Simulation summary

We ran HSEsol+SOC on the (10-10) surface of Ta2AlC MAX phase (P63/mmc) (5.3 Å film) and found that its work function is 4.40 eV.